r²SCAN gives an In atom (with a share of the trapped electrons; neighbours O at 2.19, 2.19, 2.20 and 2.24 Å; nearest metal In at 3.01 Å; 2.76 Å from the defect) at interstitial H (charge -1; as a hydroxyl; nearest metals Ga at 2.7 Å, Zn at 2.7 Å, In at 2.8 Å, In at 3.0 Å and In at 3.2 Å) in amorphous oxide with a metal composition of In:Ga:Zn = 10:1:1 (remark: such values missed their lab check, which had only other elements; a learned potential made the glass; it may ionize in a larger cell; metals trap two of the electrons, and in HSE06 such forms are almost never as stable as charge +1; includes a lasting rearrangement of the glass) a ¹¹⁵In quadrupolar coupling constant C_Q of -173 MHz and an EFG tensor asymmetry of 0.53.

r²SCAN gives an In atom (bonded to 5 O; 3.75 Å from the defect) at an O vacancy (charge 0; the missing O was bonded to 2 In and 2 Ga; nearest metals Ga at 1.3 Å, In at 1.9 Å, In at 2.2 Å, Ga at 2.6 Å and Ga at 3.6 Å) in amorphous In-Ga-O with In:Ga = 1:1 (remark: such values missed their lab check, which had only other elements; a learned potential made the glass) a ¹¹⁵In quadrupolar coupling constant C_Q of 364 MHz and an EFG tensor asymmetry of 0.46.

HSE06 on r2SCAN geometries gives an In atom (bonded to 6 O at 2.13 to 2.24 Å) in amorphous In-Ga-Zn oxide (In:Ga:Zn = 3:1:1) (defect-free, quenched sample 6) (remark: such values missed their lab check, which had only other elements; a learned potential made the glass) a ¹¹⁵In quadrupolar coupling constant C_Q of 152 MHz.

r²SCAN gives an In atom (bonded to 5 O; 2.61 Å from the defect) at interstitial H (charge +1; as a hydroxyl; nearest metals In at 2.6 Å, In at 2.7 Å, In at 2.7 Å, Zn at 2.8 Å and In at 2.9 Å) in amorphous In-Zn-O with In:Zn = 2:1 (remark: such values missed their lab check, which had only other elements; a learned potential made the glass; includes a lasting rearrangement of the glass) a ¹¹⁵In quadrupolar coupling constant C_Q of 147 MHz and an EFG tensor asymmetry of 0.27.

HSE06 on r2SCAN geometries predicts that an In atom (bonded to 6 O; 3.40 Å from the defect) at an O vacancy holding one H (charge +1; as H on metal; the missing O was bonded to 2 In and 2 Ga; nearest metals Ga at 1.9 Å, In at 2.3 Å, Ga at 2.4 Å, In at 2.5 Å and Ga at 3.4 Å) in amorphous In-Ga-O with In:Ga = 3:1 (remark: such values missed their lab check, which had only other elements; a learned potential made the glass; the structure isn't a minimum in HSE06; includes a lasting rearrangement of the glass) has a ¹¹⁵In quadrupolar coupling constant C_Q of 83 MHz.

LAK on r2SCAN geometries gives an In atom (bonded to 5 O; 3.76 Å from the defect) at an O vacancy holding one H (charge +1; as H on metal; the missing O was bonded to 2 In and 1 Ga; nearest metals Ga at 2.0 Å, In at 2.1 Å, In at 2.2 Å, In at 3.4 Å and In at 3.6 Å) in amorphous In-Ga-O with In:Ga = 2:1 (remark: such values missed their lab check, which had only other elements; a learned potential made the glass; includes a lasting rearrangement of the glass) a ¹¹⁵In quadrupolar coupling constant C_Q of -163 MHz.

r²SCAN gives an In atom (neighbours O at 2.04, 2.12, 2.12, 2.19 and 2.19 Å; nearest metal Ga at 3.17 Å; 1.83 Å from the defect) at an O vacancy (charge +2; the missing O was bonded to 2 In and 2 Zn; nearest metals In at 1.8 Å, Zn at 2.0 Å, Zn at 2.3 Å, In at 3.0 Å and Ga at 3.3 Å) in amorphous oxide with a metal composition of In:Ga:Zn = 2:3:1 (remark: such values missed their lab check, which had only other elements; a learned potential made the glass) a ¹¹⁵In quadrupolar coupling constant C_Q of 270 MHz and an EFG tensor asymmetry of 0.68.

r²SCAN predicts that an In atom (bonded to 5 O; to 6 O without the defect; 3.01 Å from the defect) at an O vacancy (charge 0; the missing O was bonded to 2 In and 1 Zn; nearest metals Zn at 1.7 Å, In at 2.1 Å, In at 2.5 Å, Zn at 2.7 Å and In at 3.0 Å) in amorphous In-Zn-O with In:Zn = 5:1 (remark: such values missed their lab check, which had only other elements; a learned potential made the glass; it may ionize in a larger cell) has a ¹¹⁵In quadrupolar coupling constant C_Q of 177 MHz and an EFG tensor asymmetry of 0.27.

HSE06 on r2SCAN geometries predicts that an In atom (bonded to 6 O; to 5 O without the defect; 3.61 Å from the defect) at interstitial H (charge +1; as a hydroxyl; nearest metals In at 2.6 Å, In at 2.7 Å, In at 2.8 Å, In at 2.9 Å and In at 2.9 Å) in In2O3 in the amorphous state (remark: such values missed their lab check, which had only other elements; a learned potential made the glass) has a ¹¹⁵In quadrupolar coupling constant C_Q of 280 MHz.

HSE06 on r2SCAN geometries predicts that an In atom (bonded to 5 O at 2.07 to 2.16 Å) in amorphous In-Ga-O with In:Ga = 1:5 (pristine, quenched model 8) (remark: such values missed their lab check, which had only other elements; a learned potential made the glass) has a ¹¹⁵In quadrupolar coupling constant C_Q of 212 MHz.

r²SCAN predicts that an In atom (bonded to 5 O; 3.41 Å from the defect) at an O vacancy with one H 4.1 Å away (charge +1; as H on metal; the missing O was bonded to 2 Ga and 1 Zn; the metals nearest to the vacant site are Zn at 2.0 Å, Ga at 2.5 Å, Ga at 3.3 Å, In at 3.6 Å and In at 3.7 Å) in low-density amorphous structure of InGaZnO4 at 4.75 grams per cubic centimetre (remark: such values missed their lab check, which had only other elements; a learned potential made the glass; includes a lasting rearrangement of the glass) has a ¹¹⁵In quadrupolar coupling constant C_Q of 256 MHz and an EFG tensor asymmetry of 0.47.

LAK on r2SCAN geometries gives an In atom (bonded to 6 O; 2.55 Å from the defect) at interstitial H (charge +1; as a hydroxyl; nearest metals Ga at 2.4 Å, In at 2.6 Å, Ga at 2.7 Å, Ga at 2.7 Å and In at 3.2 Å) in amorphous In-Ga-Zn oxide (In:Ga:Zn = 3:2:1) (remark: such values missed their lab check, which had only other elements; a learned potential made the glass; the sign means little, as η is near 1) a ¹¹⁵In quadrupolar coupling constant C_Q of 225 MHz.

r²SCAN predicts that an In atom (bonded to 6 O at 2.03 to 2.37 Å) in amorphous oxide with a metal composition of In:Ga:Zn = 2:1:3 (pristine, quenched model 4) (remark: such values missed their lab check, which had only other elements; a learned potential made the glass; the sign means little, as η is near 1) has a ¹¹⁵In quadrupolar coupling constant C_Q of -339 MHz and an EFG tensor asymmetry of 0.95.

HSE06 on r2SCAN geometries predicts that an In atom (bonded to 5 O and 1 H; to 5 O without the defect; 1.96 Å from the defect) at interstitial H (charge -1; as H on metal; nearest metals Zn at 1.8 Å, In at 2.0 Å, Zn at 2.8 Å, Zn at 3.0 Å and In at 3.0 Å) in amorphous In-Zn-O with In:Zn = 1:2 (remark: such values missed their lab check, which had only other elements; a learned potential made the glass; usually not the lowest form at this charge) has a ¹¹⁵In quadrupolar coupling constant C_Q of -130 MHz.

HSE06 on r2SCAN geometries gives an In atom (bonded to 5 O; 3.07 Å from the defect) at interstitial H (charge +1; as a hydroxyl; nearest metals Zn at 2.5 Å, Zn at 2.6 Å, Zn at 2.6 Å, In at 2.6 Å and In at 2.8 Å) in amorphous In-Zn-O with In:Zn = 1:1 (remark: such values missed their lab check, which had only other elements; a learned potential made the glass) a ¹¹⁵In quadrupolar coupling constant C_Q of 230 MHz.